DFT results

- V3Mo5 (P4/mmm), Ti substituting for V (site 1 of 2), 1 in 12: r2SCAN+SOC (remark: doubtful: it includes the strain energy of another functional's geometry) substitution energy 0.03 eV
- K3HfNb2O9 (No. 164), neutral potassium vacancy (site 1 of 2), 30-atom cell, from the pure elements: DFT (r2SCAN) formation energy 5.22 eV
- Ti4MnAu3 (No. 123): PET-OMat-S (machine-learned potential) shear modulus (Hill average) 43.49 GPa, Young's modulus (Hill average) 118.3 GPa, elastic constant C11 195.4 GPa, elastic constant C12 91.28 GPa, elastic constant C13 127.7 GPa, elastic constant C33 185.7 GPa
- InGa3P3As (R3m): r2SCAN+D4 volume 21.9 Å³ per atom